First-principles data

At the r²SCAN level, CsC$_6$ (P6$_3$/mmc) shows a ΔE$_f$ of -0.07 eV/atom. According to r2SCAN+U, LaV(PO4)2 (C2) has a ratio of bulk modulus to shear modulus of 1.89, a P-wave velocity V$_P$ of 6.22 km s⁻¹, a transverse acoustic velocity of 3.47 km s⁻¹, an average sound velocity of 3.86 km s⁻¹, a characteristic Debye temperature Θ of 494 K and a minimum lattice thermal conductivity of 1.4 W/m·K.